First-principles data

When the rhombohedral Bi2SeS2(0001) surface (space group R-3m) is calculated with r²SCAN, the E_surf is 0.03 J/m^2.
When the monoclinic Sr4Cu2O7(11-2) surface (space group C2/m) is calculated with r²SCAN, the E_surf is 0.85 J/m^2.
When the tetragonal HfRhCu2(112) surface (space group I4/mmm) is calculated with r2SCAN+rVV10, the E_surf is 2.20 J/m^2.
When the ordered inverse spinel magnesium gallate(001) surface (space group P4_122) is calculated with r²SCAN (remark: may be polar), the E_surf is 2.25 J/m^2.
When the orthorhombic Ca3SnSe4(021) surface (space group Pmmm) is calculated with r2SCAN+rVV10, the E_surf is 0.61 J/m^2.
When the A15 Mo3Pt(221) surface is calculated with r2SCAN+rVV10, the E_surf is 3.30 J/m^2.
We ran r2SCAN+rVV10 on the orthorhombic RbAgSe4(013) surface (space group P2_12_12_1) and found that its E_surf is 0.32 J/m^2.
When the rhombohedral La3O3Se(11-26) surface (space group R-3) is calculated with r²SCAN, the E_surf is 0.79 J/m^2.
When the (110) surface of ScZr2Si2 (space group P4/mbm) is calculated with r²SCAN, the E_surf is 1.97 J/m^2.
When the orthorhombic AgMg2AlS4(110) surface (space group Pmn2_1) is calculated with r²SCAN, the E_surf is 0.49 J/m^2.
When the monoclinic Ir32PtIn15B32(110) surface (space group C2/m) is calculated with r²SCAN, the E_surf is 1.40 J/m^2.
When the cubic Ca3Ni4Ga4(211) surface (space group I-43m) (without spin polarization) is calculated with r²SCAN, the E_surf is 1.25 J/m^2.